First-principles data

1. Na2WBr6 (sodium tungsten bromide) in Fm-3m, #225: HSE06 electronic density of states near the Fermi level (within about 0.2 eV) 0.923 states/eV per atom